DFT results

[B3LYP-D4/C-PCM with no outer waters] aqueous [Hf(CHO2)(OH)3(H2O)2], distorted octahedral, singlet, ligand bound by 1 carboxyl O; ligand, in any protonation state: formate: maximum harmonic frequency ω_max = 3844 cm⁻¹
[B3LYP-D4/C-PCM with no outer waters] aqueous [Ni(CH2N5)(OH)(H2O)4], octahedral, triplet, ligand bound by 1 ring N; ligand, in any protonation state: 5-aminotetrazolate: maximum harmonic frequency ω_max = 3826 cm⁻¹
[B3LYP-D4/C-PCM with no outer waters] [Au(C3H4N2)(OH)] in aqueous solution, linear, singlet, ligand bound by 1 ring N, protonated at ring N; ligand, in any protonation state: imidazole: maximum harmonic frequency ω_max = 3786 cm⁻¹
[B3LYP-D4/C-PCM with no outer waters] aqueous [Co(C5H5N)(H2O)5]²⁺, octahedral, quartet, ligand bound by 1 ring N; ligand, in any protonation state: pyridine: maximum harmonic frequency ω_max = 3831 cm⁻¹
[B3LYP-D4/C-PCM with no outer waters] [TaF5(H2O)2] in aqueous solution, capped octahedral, singlet: maximum harmonic frequency ω_max = 3800 cm⁻¹
[B3LYP-D4/C-PCM with no outer waters] aqueous [Sr(NH3)(OH)(H2O)5]⁺, pentagonal bipyramidal, singlet: maximum harmonic frequency ω_max = 3852 cm⁻¹
[B3LYP-D4/C-PCM with no outer waters] [Ag(NH3)3]⁺ dissolved in water, distorted T-shaped, singlet: maximum harmonic frequency ω_max = 3582 cm⁻¹
[B3LYP-D4/C-PCM with no outer waters] Au(C2H3N3)(OH)(H2O)2²⁺ (aq), square planar, singlet, ligand bound by 1 ring N, protonated at ring N; ligand, in any protonation state: 1,2,4-triazole: maximum harmonic frequency ω_max = 3721 cm⁻¹
[B3LYP-D4/C-PCM with no outer waters] [Ru(S2O3)(H2O)5]⁺ dissolved in water, octahedral, doublet, ligand bound by 1 S; ligand, in any protonation state: thiosulfate: maximum harmonic frequency ω_max = 3794 cm⁻¹
[B3LYP-D4/C-PCM with no outer waters] Co(C2H7NO)(H2O)4²⁺ (aq), octahedral, quartet, ligand bound by 1 alcohol OH and 1 amine N, protonated at coordinated alcohol O; ligand, in any protonation state: ethanolamine: maximum harmonic frequency ω_max = 3830 cm⁻¹
[B3LYP-D4/C-PCM with no outer waters] [V(NH3)(H2O)5]3+ in water, octahedral coordination, spin triplet: maximum harmonic frequency ω_max = 3798 cm⁻¹
[B3LYP-D4/C-PCM with no outer waters] aqueous [In(C2H4NO2)2(H2O)2]⁺, octahedral, singlet, ligand bound by 2 amine N and 2 carboxyl O; ligand, in any protonation state: glycinate: maximum harmonic frequency ω_max = 3803 cm⁻¹